First-principles data

1. α-cristobalite SiO2(101) slab with single (Q3) silanols at a coverage of 4.9 nm⁻², Hf atom (in Br2HHfS; bonded to S and 2 Br, and to 2 O of the surface) of the adsorbed product of the step O-HfBr3* + H2S → O-HfBr2(SH)* + HBr (earlier: HfBr4 binds at O-H and loses Br as HBr), coverage = 0.61/nm2: HSE06 ΔSCF on r2SCAN+rVV10 geometries (remark: its lab check passed, but had no case like this; its calibration, in a metal, may not carry over; the product may have lower forms; less sure for a transition metal in a compound) core-level Hf 4f7/2 binding energy (from the vacuum level of the adsorbate-free surface, calibrated to one measured line) 22.89 eV